Computed values

[DFT-r2SCAN] PtNiSi2 (P4mm): density of states N(E) averaged over approximately E_F ± 0.2 eV = 0.235 states/eV per atom, average v_F = 5.787 10⁵ m/s